Simulation summary

According to OFR2, La2Fe2CSi2 (C2/m) has a calculated band gap of 0.00 eV.
At the r2SCAN meta-GGA level, CoPTe(100) (Pmn2<sub>1</sub>, #31) (t<sub>film</sub> = 7.2 Å) shows a calculated band gap of 0.00 eV.